Simulation summary

With PET-OMat-S+D3(BJ) (machine-learned potential), we obtain for ordered InSe$_{0.5}$S$_{0.5}$ (Cm) a formation energy per atom of -0.54 eV atom⁻¹.

Calculations on ordered MoS$_{1.5}$Se$_{0.5}$ (Pmm2) with PBE+D3(BJ) yield a formation energy per atom of -0.93 eV atom⁻¹.

With DFT-PBE, we obtain for Mn8RuZn7Bi8 (Fm-3m) a formation energy per atom of 0.16 eV atom⁻¹.

Calculations on ScB5N6 (P-6m2) with rVV10 yield a formation energy per atom of -0.17 eV atom⁻¹.

Calculations on BiSbSe$_2$Te (P2/m) with PBE+D3(BJ) yield a formation energy per atom of -0.25 eV atom⁻¹.

Calculations on V2SeP (P-6m2) with PET-OMat-S (machine-learned potential) yield a formation energy per atom of -0.65 eV atom⁻¹.

Calculations on CoMnP (Pnma) with PW91 (remark: doubtful: it includes the strain energy of another functional's geometry) yield a formation energy per atom of -0.60 eV atom⁻¹.

Calculations on Ga$_2$InN$_6$Sc$_3$ (C2/c) with PET-OMAD-S (machine-learned potential) yield a formation energy per atom of -1.03 eV atom⁻¹.

Calculations on N$_3$Nb$_2$Ti (P$\bar{3}$m1) with DFT-PBEsol yield a formation energy per atom of -1.44 eV atom⁻¹.

With rev-vdW-DF2, we obtain for Ba2BiTaO6 (Pmm2) a formation energy per atom of -2.65 eV atom⁻¹.

With PBE+D3(BJ), we obtain for BiTe$_4$V (P$\bar{6}$m2) a formation energy per atom of -0.07 eV atom⁻¹.

Calculations on GeC2O6 (C222) with DFT-PBE yield a formation energy per atom of -0.91 eV atom⁻¹.

With DFT-PBEsol, we obtain for ZrTi2N3 (I4/mmm) a formation energy per atom of -1.86 eV atom⁻¹.

With PET-OMat-S (machine-learned potential), we obtain for AgAuSn$_2$ (P$\bar{3}$m1) a formation energy per atom of -0.12 eV atom⁻¹.

Calculations on CuMg$_4$O$_5$ (R$\bar{3}$m) with MACE-MPA-0 (machine-learned potential) yield a formation energy per atom of -2.35 eV atom⁻¹.

Calculations on GeSiV (I4mm) with PET-MAD-S 1.6 (machine-learned potential) yield a formation energy per atom of -0.18 eV atom⁻¹.

With PET-OMAD-S (machine-learned potential), we obtain for ZrTiMo4N6 (P-3m1) a formation energy per atom of -0.93 eV atom⁻¹.

Calculations on CoCu$_2$Ni (Cmmm) with DFT (LDA) (remark: doubtful: it includes the strain energy of another functional's geometry) yield a formation energy per atom of 0.20 eV atom⁻¹.

With DFT-PBE, we obtain for CdMg$_2$O$_6$Zn$_3$ (Cm) (remark: doubtful: it includes the strain energy of another functional's geometry) a formation energy per atom of -1.77 eV atom⁻¹.

Calculations on CGeO$_8$Si$_2$ (C2) with PW91 yield a formation energy per atom of -1.87 eV atom⁻¹.

Calculations on K3Fe2Cl7 (I4/mmm) with DFT-PBE yield a formation energy per atom of -1.35 eV atom⁻¹.

Calculations on AgLi$_3$Nd$_2$ (R$\bar{3}$m) with DFT-PBEsol yield a formation energy per atom of 0.01 eV atom⁻¹.

With DFT-r2SCAN, we obtain for O$_4$SiTi (P2) a formation energy per atom of -3.13 eV atom⁻¹.

Calculations on S$_8$SnTaW$_2$ (P$\bar{6}$m2) with r2SCAN+rVV10 (remark: doubtful: it includes the strain energy of another functional's geometry) yield a formation energy per atom of -0.79 eV atom⁻¹.